Crystal & Case & Method & Remark & Result \\
\hline
w-AlN & $\mathrm{V_{Al}}$-$\mathrm{H_{i}}$, charge 0, spin 1, about Cs symmetry, nucleus: H with 1 N at 1.03 Å, part of the defect, 2.65 Å from the atom with the most spin & DD-PBE0 on HSE06 geometries & - & isotropic hyperfine constant a of the ¹H nucleus 0.74 MHz; axial component b of the ¹H hyperfine tensor (with A∥ = a + 2b) -1.29 MHz; N↑ − N↓ in the atom's Voronoi cell 0.009 electrons \\
reaction Ti(CH3CH(CH3)O)3(NH3)* → Ti(CH3CH(CH3)O)2(NH3)* + CH3CH(CH3)O* on N/Ti-terminated TiN(100) & - & optB88-vdW//rev-vdW-DF2 & the same calculation in rev-vdW-DF2 missed its lab check & energy barrier for the surface reaction from the adsorbed initial state 1.34 eV \\
two-atom system of uncharged Ru and Hg in free space & lowest electronic state found, relative to the separate atoms & scalar-relativistic LDA & not checked against measurements & potential energy of interaction with the atoms 0.9 Å apart 441.5 eV; potential energy of interaction with the atoms 1 Å apart 273.5 eV; potential energy of interaction with the atoms 1.1 Å apart 174.0 eV; potential energy of interaction with the atoms 1.2 Å apart 112.7 eV; potential energy of interaction with the atoms 1.3 Å apart 73.37 eV; potential energy of interaction with the atoms 1.4 Å apart 47.80 eV \\
two-atom system of uncharged Ne and V in free space & lowest electronic state found, relative to the separate atoms & scalar-relativistic ωB97M-V & not checked against measurements & potential energy of interaction with the atoms 2.6 Å apart 0.164 eV \\
gaseous Hf(SMe)4⁺ & doublet, cation of: tetrakis(methanethiolato)hafnium & ωB97X-D3(BJ) & - & Hirshfeld charge on Hf 0.55 e; least positive Hirshfeld charge on one methanethiolato ligand 0.05 e; most positive Hirshfeld charge on one methanethiolato ligand 0.18 e; unpaired spin population on hafnium from Hirshfeld analysis 0.00; lowest Hirshfeld spin population on one methanethiolato ligand 0.00; highest Hirshfeld spin population on one methanethiolato ligand 0.53 \\
(N, F) co-doped anatase TiO$_2$ (1 N_O + 1 F_O in 8 f.u.) & lowest arrangement found, stress-free, space group Cmm2 & r2SCAN+rVV10 & not checked against measurements & min. lattice const. 3.780 Å; intermediate unit-cell length 3.809 Å; longest unit-cell edge 9.530 Å; volume per f.u. 34.30 Å³; maximum displacement from an ideal lattice site 0.13 Å \\
CH$_3$NH(ads) → CH$_2$NH(ads) + H(ads) on the Co(0001) surface & - & r2SCAN+rVV10//rev-vdW-DF2 & not checked against measurements & ΔE$_{rxn}$ (species adsorbed separately) -0.15 eV \\
two-atom system of uncharged Ne and P in free space & lowest electronic state found, head-on collision, by centre-of-mass energy & scalar-relativistic r2SCAN & not checked against measurements & r$_{min}$ at 1 eV 2.140 Å; r$_{min}$ at 3 eV 1.767 Å; r$_{min}$ at 10 eV 1.283 Å; r$_{min}$ at 30 eV 1.014 Å; r$_{min}$ at 100 eV 0.774 Å; r$_{min}$ at 300 eV 0.572 Å \\
the gas-phase reaction YMeCl2 → YCl2 + Me & - & PBE0-D3(BJ) & - & Y-C internuclear distance to the outgoing ligand in the undissociated reactant 2.310 Å; overall Wiberg-Mayer bond order between the leaving ligand and the rest of the complex 0.81; inverse compliance constant of the breaking bond 155 N/m; q$_{Bader}$(leaving ligand) in the reactant -0.64 e; electronic dissociation energy to unrelaxed fragments 326 kJ/mol \\
gaseous Ru(EtCp)Me & name: (ethylcyclopentadienyl)(methyl)ruthenium & ωB97M-V//ωB97X-D3(BJ) & a ground state's spin is unsure & energy change of the anion on relaxation from the neutral geometry -0.23 eV \\
gaseous HN3 & name: hydrazoic acid & binary-encounter-Bethe (BEB) theory on Hartree-Fock orbitals with an ωB97M-V threshold & not checked against measurements & electron energy at the peak of the ionisation cross section 90 eV \\
dissociative electron attachment to gas-phase IrBr yielding Br⁻ and Ir & - & B2GP-PLYP-D3(BJ)//ωB97X-D3(BJ) & not checked against measurements & reaction threshold energy from thermochemistry at 0 K -0.21 eV \\